tetragonal LaBiTi2O6 (lanthanum bismuth titanium oxide) (No. 123), P = 12 GPa by PBE => computed band gap 0.00 eV
monoclinic YIn3N4 (yttrium indium nitride) (No. 12) by PBE => computed band gap 0.28 eV
pyrochlore In2Si2O7 by HSE06@PBE => computed band gap 3.73 eV
cubic AgCl (silver chloride) (No. 221) by AM05 => computed band gap 0.47 eV [measured: AgCl (Fm-3m): band gap = 3.25 eV (0 K, indirect)]
C15 ZrCo2 (Fd-3m), spins ferromagnetic by WC => computed band gap 0.00 eV
rhombohedral AlIn3O6 (aluminum indium oxide) (No. 146), under biaxial strain of -0.8% in the (11-20) plane by PBE => computed band gap 1.61 eV
orthorhombic Ag3In3SnSb (silver indium tin antimonide) (No. 25), uniaxial strain ∥ [010]: +2.4% by PBE+D3 => computed band gap 0.00 eV
CaNiGeH (P4/nmm), +1% biaxial strain in the (100) plane, other dimensions held by PBEsol => computed band gap 0.00 eV